Calculated properties

When the (110) surface of CoPt2Ni in Pmm2, orthorhombic (film thickness 8.6 Å) is calculated with LDA, the WF is 5.5 eV.

When the (100) surface of Ba2HfS2Se2 in I4/mmm, tetragonal (film thickness 7.4 Å) is calculated with HSE, the specific surface energy is 0.6 J/m2.

When Cl substituting for Br (site 2 of 2) in CaH2PbO2Br2 in Cm (1 in 8) is calculated with DD-PBE0, the calculated largest spacing between adjacent energy levels near the Fermi level is 4.969 eV and the calculated HOMO-LUMO gap is 4.969 eV.

When PbHfO3 in Ima2 is calculated with r²SCAN, the unit cell dimension a is 5.518 angstrom, the b lattice parameter is 9.919 angstrom and the c-axis length is 5.543 angstrom.

We ran GGA-PBEsol on Nb6InS8 in P3 and found that its unit cell dimension a is 9.545 angstrom and its c-axis length is 3.338 angstrom.

When ZrTiSe4 in P2/m is calculated with HSE03 (remark: doubtful: the average over energy may be far from the value at the Fermi level itself, and can even change the other way), the mean density of states in a window of roughly ±0.4 eV centred on EF is 0.081 states/eV per atom.

We ran r²SCAN+rVV10 on an aluminum substitutional on germanium (8-fold site) in Pd25Ge9 in P-3, trigonal (1 of 9 replaced) and found that its substitution energy E_sub is -0.6 eV.

When Hf2NiCu3Ga2 in P3m1, trigonal is calculated with r²SCAN, the unit cell dimension a is 4.132 angstrom and the c-axis length is 7.933 angstrom.

We ran r²SCAN on the (010) surface of MgAg5Ga6 in C2/m, monoclinic (film thickness 8.8 Å) and found that its specific surface energy is 0.7 J/m2.

When Ag substituting for Ge in chalcopyrite CdGeAs2 in I-42d (1 in 8) is calculated with HSE (remark: doubtful: it includes the strain energy of another functional's geometry), the substitution energy E_sub is 2.6 eV.

We ran HSE on ScNi2Al in Fm-3m and found that its mean density of states in a window of roughly ±0.2 eV centred on EF is 0.425 states/eV per atom and its ⟨vF⟩ is 6.729 10⁵ m/s.

When a neutral O vacancy (4-fold site) in SrTi2Nb2O6 in P4/mmm (33-atom cell, from the pure elements) is calculated with HSE (remark: doubtful: it includes the strain energy of another functional's geometry), the energy of formation is 6.4 eV.

When a sheet of Sn2S3Se in Cm, monoclinic (thickness 1 layer) is calculated with LDA, the directionally averaged hole effective mass (harmonic mean) is 0.440 m_0.

When Sc3RuGa2AlZn2 in Amm2 is calculated with SG4, the volume is 17 Å3/atom.

We ran r²SCAN on In substituting for Si in CaIrAl4Si2 in P4/mmm (1 in 8) and found that its mean density of states in a window of roughly ±0.4 eV centred on EF is 0.218 states/eV per atom.

We ran r²SCAN on a lead substitutional on silver in NaAgIn2Te4 in I-4, tetragonal (1 of 4 replaced) and found that its unit cell dimension a is 6.887 angstrom, its c-axis length is 12.66 angstrom, its mean dopant-site bond length (CN = 4) is 3.139 angstrom and its volume change per atom is 3.705 %.